Computed values

Crystal, Space group, Theory, Result
rhombohedral Al2(CN2)3, "R-3c, #167", r²SCAN+rVV10, density 2.50 g/cm³; energy above competing phases 59 meV/atom; cohesive energy 5.97 eV/atom
HgSbAs, R3m, r²SCAN+rVV10, density 7.66 g/cm³; energy above competing phases 75 meV/atom; cohesive energy 2.13 eV/atom; states at Fermi level 0.18 per eV per atom
monoclinic Li2Sn2S3, "C2/c, #15", r²SCAN+rVV10, density 3.84 g/cm³; energy above competing phases 44 meV/atom; cohesive energy 3.67 eV/atom
rhombohedral CuNiS2, "R3m, #160", PBEsol, density 5.30 g/cm³; energy above competing phases 71 meV/atom; states at Fermi level 0.53 per eV per atom
orthorhombic ScMg2Pt, "Cmcm, #63", r2SCAN, density 6.02 g/cm³; energy above competing phases 17 meV/atom; cohesive energy 3.98 eV/atom; states at Fermi level 0.50 per eV per atom
monoclinic TiMo5, "C2/m, #12", r2SCAN, density 9.36 g/cm³; energy above competing phases 2 meV/atom; cohesive energy 5.57 eV/atom; states at Fermi level 0.53 per eV per atom
tetragonal CuHg2AlS4, "I-4, #82", r²SCAN+rVV10, density 5.99 g/cm³; energy above competing phases 19 meV/atom; cohesive energy 3.28 eV/atom
BiAs, R3m, r2SCAN, density 8.23 g/cm³; energy above competing phases -33 meV/atom; cohesive energy 2.61 eV/atom; states at Fermi level 0.03 per eV per atom
orthorhombic TaNb2W2, "Cmcm, #63", r²SCAN+rVV10, density 14.43 g/cm³; cohesive energy 7.74 eV/atom; states at Fermi level 0.87 per eV per atom
tetragonal KAlTe2, "I4/mcm, #140", r²SCAN+rVV10, density 4.19 g/cm³; energy above competing phases -84 meV/atom; cohesive energy 3.36 eV/atom
trigonal Li2TiO2F, "P-3m1, #164", r2SCAN, density 3.56 g/cm³; energy above competing phases 28 meV/atom; cohesive energy 5.34 eV/atom; states at Fermi level 0.17 per eV per atom
tetragonal RbInTe2, "I4/mcm, #140", r2SCAN, density 5.06 g/cm³; energy above competing phases -65 meV/atom; cohesive energy 2.83 eV/atom
cubic MgNbPt2, "Fm-3m, #225", r2SCAN, density 12.83 g/cm³; energy above competing phases 172 meV/atom; cohesive energy 5.51 eV/atom; states at Fermi level 0.78 per eV per atom
NdGa, Cmcm, PBEsol, density 7.04 g/cm³; energy above competing phases -13 meV/atom; states at Fermi level 0.92 per eV per atom
monoclinic LaRh3Sb2, "C2/m, #12", r2SCAN, density 9.52 g/cm³; energy above competing phases -28 meV/atom; cohesive energy 5.05 eV/atom; states at Fermi level 0.31 per eV per atom
SrPd3Cu2, P6/mmm, r2SCAN, density 8.48 g/cm³; energy above competing phases 2 meV/atom; cohesive energy 4.04 eV/atom; states at Fermi level 0.36 per eV per atom
tetragonal CuGa2AsTe2, "I-4m2, #119", r2SCAN, density 5.73 g/cm³; energy above competing phases 17 meV/atom; cohesive energy 3.19 eV/atom
orthorhombic CuCdAsO4, "Cmcm, #63", r2SCAN, density 5.97 g/cm³; energy above competing phases 54 meV/atom; cohesive energy 3.92 eV/atom
rhombohedral CaGe(BO3)2, "R-3, #148", r2SCAN, density 3.82 g/cm³; energy above competing phases 6 meV/atom; cohesive energy 6.14 eV/atom
Sm2O2Te, I4/mmm, r2SCAN, density 7.49 g/cm³; energy above competing phases -157 meV/atom
CaRhGe, P4/nmm, r2SCAN, density 5.91 g/cm³; energy above competing phases 13 meV/atom; cohesive energy 4.62 eV/atom; states at Fermi level 0.48 per eV per atom
Mg2IrSn, F-43m, r2SCAN, density 8.62 g/cm³; energy above competing phases 196 meV/atom; cohesive energy 3.71 eV/atom; states at Fermi level 0.32 per eV per atom
monoclinic TmBiTe3, "P2_1/m, #11", r²SCAN+D4, density 7.22 g/cm³; energy above competing phases 28 meV/atom
monoclinic Mg(BF4)F, "C2/c, #15", r²SCAN+rVV10, density 2.75 g/cm³; energy above competing phases 17 meV/atom; cohesive energy 5.21 eV/atom